Mn3(AsO4)2 (manganese(II) arsenate) [P4332]
functional: r2SCAN+U
remark: the magnetic order is undecided
site magnetic moment (max.): 4.18 μB
spontaneous magnetization: 0.00 T
energy of the lowest non-ferromagnetic order relative to the ferromagnetic state: -25 meV per magnetic atom

LiCa6Co(SeO3)8 [I-4]
functional: r2SCAN+U
remark: the magnetic order is undecided
site magnetic moment (max.): 2.84 μB
spontaneous magnetization: 0.07 T
energy of the lowest non-ferromagnetic order relative to the ferromagnetic state: 0.0 meV per magnetic atom

Mg7Hg7ZnTcSe8S8 [Pm]
functional: r2SCAN+rVV10
site magnetic moment (max.): 3.12 μB
spontaneous magnetization: 0.07 T

KCr22S36 [P-1]
functional: r2SCAN+U
remark: the magnetic order is undecided
site magnetic moment (max.): 2.89 μB
spontaneous magnetization: 0.60 T
magnitude of the spin polarization at the Fermi level: 100 %
energy of the lowest non-ferromagnetic order relative to the ferromagnetic state: 0.0 meV per magnetic atom

Au8RuV7O32 [Cmm2]
functional: r2SCAN+U+rVV10
site magnetic moment (max.): 1.16 μB
spontaneous magnetization: 0.00 T
energy of the lowest non-ferromagnetic order relative to the ferromagnetic state: -15.2 meV per magnetic atom

CsCa4Ta4VO16 [P21/c]
functional: r²SCAN
site magnetic moment (max.): 1.41 μB
spontaneous magnetization: 0.00 T
energy of the lowest non-ferromagnetic order relative to the ferromagnetic state: -13 meV per magnetic atom

KCr15S24 [P2/m]
functional: r²SCAN
remark: the magnetic order is undecided
site magnetic moment (max.): 2.76 μB
spontaneous magnetization: 0.44 T
magnitude of the spin polarization at the Fermi level: 100 %
energy of the lowest non-ferromagnetic order relative to the ferromagnetic state: -3 meV per magnetic atom

Ti3CuBi [P4/nmm]
functional: r²SCAN
site magnetic moment (max.): 0.95 μB
spontaneous magnetization: 0.00 T
magnitude of the spin polarization at the Fermi level: 0.00 %

PdTi4Te8 [P-3m1]
functional: r²SCAN
site magnetic moment (max.): 1.08 μB
spontaneous magnetization: 0.11 T
magnitude of the spin polarization at the Fermi level: 21 %
energy of the lowest non-ferromagnetic order relative to the ferromagnetic state: 9 meV per magnetic atom

CsNi20Sn4Te8 [Cmmm]
functional: r2SCAN+rVV10
remark: the magnetic order is undecided
site magnetic moment (max.): 0.14 μB
spontaneous magnetization: 0.03 T
magnitude of the spin polarization at the Fermi level: 6 %
energy of the lowest non-ferromagnetic order relative to the ferromagnetic state: 0.0 meV per magnetic atom

HfMnHg4 [P4/nmm]
functional: r²SCAN
site magnetic moment (max.): 3.54 μB
spontaneous magnetization: 0.00 T
magnitude of the spin polarization at the Fermi level: 0.00 %
energy of the lowest non-ferromagnetic order relative to the ferromagnetic state: -174.1 meV per magnetic atom

Mn2TiN3 [I4/mmm]
functional: r²SCAN
site magnetic moment (max.): 3.37 μB
spontaneous magnetization: 0.00 T
magnitude of the spin polarization at the Fermi level: 0.00 %
energy of the lowest non-ferromagnetic order relative to the ferromagnetic state: -57 meV per magnetic atom